Simulation summary

the reaction MoO2F2* → MoOF2* + O* on Mo(110) precovered with 10.7 NH per nm², 1.12 nm² cell; rev-vdW-DF2 (remark: this method missed its lab check on clean surfaces' barriers; the layer rearranges into a higher form than its reference, and a lower one may exist; the barrier may be too high, as the path starts above the reactants' lowest state; the saddle has no imaginary mode on a rigid slab; the saddle is mainly another motion than the bond's breaking); activation energy (Ea) relative to the adsorbed reactant state: 0.75 eV
the reaction SiBr3* → SiBr2* + Br* on Si-terminated HfSi(210) (axes b < c < a); optB88-vdW//rev-vdW-DF2 (remark: the same calculation in rev-vdW-DF2 missed its lab check); activation energy (Ea) relative to the adsorbed reactant state: 0.05 eV
reaction cyclo[C(CCH2)CCHCHCH]* → cyclo[CCCHCHCH]* + CH2C* on Co/Si-terminated CoSi2(110); optB88-vdW//rev-vdW-DF2 (remark: the same calculation in rev-vdW-DF2 missed its lab check; the barrier may be too low, as DFT didn't follow the whole path); activation energy (Ea) relative to the adsorbed reactant state: 1.80 eV
reaction TaH2(NH3)Cp2* → TaH2Cp2* + NH3* on N-terminated ε-TaN(10-11); RPBE//rev-vdW-DF2 (remark: an adsorbate's ring lies on the surface, and has nearly left its metal); activation energy (Ea) relative to the adsorbed reactant state: 0.44 eV
CO loss from cyclo[C(CH2CO)CHCHCHCH]* on Ir(100) to give cyclo[C(CH2)CHCHCHCH]* and CO*; rev-vdW-DF2 (remark: this method missed its lab check); activation energy (Ea) relative to the adsorbed reactant state: 0.81 eV
reaction MoH2Cp2* → MoH2(cyclo[CCHCHCHCH])(Cp)* + H* on Si-terminated tetragonal MoSi2(112) precovered with 4.8 I per nm², 1.65 nm² cell; RPBE//rev-vdW-DF2 (remark: the surface itself rearranges; the layer rearranges into a higher form than its reference, and a lower one may exist; the reactant is unbound in this method, so this means little); activation energy (Ea) relative to the adsorbed reactant state: 1.23 eV
reaction cyclo[C(CH3)(CHC(CH3)(O))OSi]* → SiC(CH3)(CHC(CH3)(O))(O)* on Rh(100); r²SCAN+rVV10//rev-vdW-DF2 (remark: the same calculation in rev-vdW-DF2 missed its lab check; further bonds break past the saddle); activation energy (Ea) relative to the adsorbed reactant state: 2.23 eV
elementary step Al(N(CH3)2)Cl2* → Cl* + Al(N(CH3)2)Cl* on the Al termination of NiAl(100); r²SCAN+rVV10//rev-vdW-DF2 (remark: the same calculation in rev-vdW-DF2 missed its lab check); activation energy (Ea) relative to the adsorbed reactant state: 0.31 eV; transition-state energy relative to the gas-phase reactant: -2.97 eV
the reaction CH3CH2I* → CH2CH2I* + H* on Ru(0001) precovered with 3.1 Me-amd per nm², 1.59 nm² cell, Me-amd: N,N'-dimethylacetamidinate; rev-vdW-DF2 (remark: this method missed its lab check on clean surfaces' barriers; only an estimate, as no saddle converged; a reactant or product has no intact minimum; further bonds break past the saddle); activation energy (Ea) relative to the adsorbed reactant state: 0.74 eV
SiHCl3* dissociation into SiCl3* and H* on Si-terminated Mo3Si(110) with 16.3 preadsorbed O atoms per nm², 1.35 nm² cell; r²SCAN+rVV10//rev-vdW-DF2 (remark: the same calculation in rev-vdW-DF2 missed its lab check on clean surfaces' barriers; the surface itself rearranges; the layer rearranges into a lower form than its reference; counts from the reactant's rearranged layer; the top may be too high, as its layer is in a higher form than the reactant's; the search may have missed a lower arrangement of the layer; may include a further rebuilding of the surface; only an estimate, as no saddle converged); activation energy (Ea) relative to the adsorbed reactant state: 1.16 eV
elementary step SiH3CH3* → SiH2CH3* + H* on the Si termination of C54-TiSi2(111) at 8.8 nm⁻² Si precoverage, 1.36 nm² cell; rev-vdW-DF2 (remark: this method missed its lab check on clean surfaces' barriers); activation energy (Ea) relative to the adsorbed reactant state: 0.90 eV; ETS − E(separately adsorbed products): 1.50 eV; transition-state energy relative to the gas-phase reactant: 0.59 eV
the reaction AlH3(N(CH3)3)* → AlH3* + N(CH3)3* on Al-terminated RuAl(100) precovered with 2.5 acac per nm², 1.61 nm² cell, acac: acetylacetonate; r²SCAN+rVV10//rev-vdW-DF2 (remark: the same calculation in rev-vdW-DF2 missed its lab check on clean surfaces' barriers; the barrier may be too high, as the path starts above the reactants' lowest state); activation energy (Ea) relative to the adsorbed reactant state: 1.00 eV; transition-state energy relative to the gas-phase reactant: -1.15 eV
the reaction CuI* → Cu* + I* on Al/Cu-terminated η2-CuAl(001) (axes b < c < a); optB88-vdW//rev-vdW-DF2 (remark: the same calculation in rev-vdW-DF2 missed its lab check; the saddle has no imaginary mode on a rigid slab); activation energy (Ea) relative to the adsorbed reactant state: 0.36 eV; transition-state energy relative to the gas-phase reactant: -2.97 eV
the reaction Al(N(CH3)2)(Cp)* → Al(N(CH3)2)* + (Cp)* on Al/Cu-terminated θ-CuAl2(101); rev-vdW-DF2 (remark: this method missed its lab check); activation energy (Ea) relative to the adsorbed reactant state: 0.43 eV
reaction Zr(N(CH3)2)3(Cp)* → Zr(N(CH3)2)3* + (Cp)* on Si-terminated ZrSi2(021) (axes c < a < b); rev-vdW-DF2 (remark: this method missed its lab check; the path may rise further; only an estimate, as no saddle converged); activation energy (Ea) relative to the adsorbed reactant state: 1.01 eV; transition-state energy relative to the gas-phase reactant: -0.36 eV
dissociation of adsorbed SiH4 into adsorbed SiH3 and adsorbed H on Si-terminated MnP-type RhSi(011) (axes b < a < c) precovered with 12.6 Si atoms/nm², 1.58 nm² cell; r²SCAN+rVV10//rev-vdW-DF2 (remark: the same calculation in rev-vdW-DF2 missed its lab check on clean surfaces' barriers; the search may have missed a lower arrangement of the layer); activation energy (Ea) relative to the adsorbed reactant state: 0.34 eV; ETS − E(separately adsorbed products): 1.29 eV; transition-state energy relative to the gas-phase reactant: 0.08 eV
loss of one H atom from adsorbed CH3CH(CH2)CH3 to the surface, forming CH3C(CH2)CH3* and H*, on Al-terminated Ni2Al3(10-11); optB88-vdW//rev-vdW-DF2 (remark: the same calculation in rev-vdW-DF2 missed its lab check; the barrier may be too low, as DFT didn't follow the whole path); activation energy (Ea) relative to the adsorbed reactant state: 0.88 eV
NiSi(010) surface step Ni(CH2CHCH2)(ad) → Ni(CH2CHCH)(ad) + H(ad) (Ni/Si-terminated, cell edges b < a < c); optB88-vdW//rev-vdW-DF2 (remark: the same calculation in rev-vdW-DF2 missed its lab check); activation energy (Ea) relative to the adsorbed reactant state: 0.85 eV
the reaction SiH2Cl2* → SiH2Cl* + Cl* on Si-terminated NbSi2(10-12) precovered with 9.1 Cl per nm², 1.53 nm² cell; rev-vdW-DF2 (remark: this method missed its lab check on clean surfaces' barriers; the surface itself rearranges; the layer rearranges into a lower form than its reference; an adsorbed state may be short-lived; it may split as it lands; the layer has a lower arrangement that the search missed; counts from the reactant's rearranged layer; the top may be too high, as its layer is in a higher form than the reactant's; the search may have missed a lower arrangement of the layer; may include a further rebuilding of the surface; only an estimate, as no saddle converged); activation energy (Ea) relative to the adsorbed reactant state: 1.76 eV
decomposition of adsorbed Al(acac) to adsorbed Al and adsorbed acac on the (111) surface of platinum, acac: acetylacetonate; r²SCAN+rVV10//rev-vdW-DF2 (remark: the same calculation in rev-vdW-DF2 missed its lab check); activation energy (Ea) relative to the adsorbed reactant state: 2.45 eV
SiBrCH3* → CH3* + SiBr* on W(110); rev-vdW-DF2 (remark: this method missed its lab check; the path may rise further; only an estimate, as no saddle converged); activation energy (Ea) relative to the adsorbed reactant state: 0.20 eV